First-principles data

At the harmonic transition-state theory on optB88-vdW//rev-vdW-DF2 level, the reaction N2H4* → 2 NH2* on Mo(110) precovered with 2.9 (CH3)3CN per nm² (1.75 nm² cell) (remark: the same calculation in rev-vdW-DF2 missed its lab check on clean surfaces' barriers; any barrier to entering the layer is left out) shows a log10 of the reactive sticking coefficient at 300 °C, neglecting site blocking by the layer of 0.0.
According to harmonic transition-state theory on rev-vdW-DF2, the reaction Ir(C2H4)2(Cp)* → Ir(C2H4)(Cp)* + C2H4* on Ir(211) precovered with 7.7 NH per nm² (supercell area of 1.82 nm²) (remark: this method missed its lab check on clean surfaces' barriers; the barrier may be too high, as the path starts above the reactants' lowest state; DFT didn't follow the whole path; may be too fast, as any rise to the separated fragments isn't counted) has a log10 of the reactive sticking coefficient at 300 °C, neglecting site blocking by the layer of -2.6.
At the harmonic transition-state theory on r2SCAN+rVV10//rev-vdW-DF2 level, Ru(acac)2(CO)₂* → Ru(acac)(CO)₂* + acac* on Ru(10-15) with 8.9 H nm⁻² preadsorbed (1.69 nm² cell, acac: acetylacetonate) (remark: the same calculation in rev-vdW-DF2 missed its lab check on clean surfaces' barriers; the barrier may be too high, as the path starts above the reactants' lowest state; any barrier to entering the layer is left out; DFT didn't follow the whole path; may be too fast, as any rise to the separated fragments isn't counted) shows a log10 of the reactive sticking coefficient at 300 °C, neglecting site blocking by the layer of 0.0.
At the harmonic transition-state theory on RPBE//rev-vdW-DF2 level, the fragmentation of surface-bound RuH₂(PF₃)₄ into RuH₂(PF₃)₃ and PF₃ adsorbates on Al-terminated RuAl(100) after preadsorption of 13.6 × 10¹⁴ H atoms/cm² (supercell area of 1.61 nm²) (remark: any barrier to entering the layer is left out; only an estimate, as no saddle converged; may be too fast, as any rise to the separated fragments isn't counted) shows a log10 of the reactive sticking coefficient at 300 °C, neglecting site blocking by the layer of -13.2.
At the harmonic transition-state theory on optB88-vdW//rev-vdW-DF2 level, the reaction Rh(MeCp)(chd)* → Rh(chd)* + (MeCp)* on Rh(211) precovered with 11.2 H per nm² (1.78 nm² cell, chd: 1,3-cyclohexadiene) (remark: the same calculation in rev-vdW-DF2 missed its lab check on clean surfaces' barriers; may be too fast, as any rise to the separated fragments isn't counted) shows a log10 of the reactive sticking coefficient at 300 °C, neglecting site blocking by the layer of 0.0.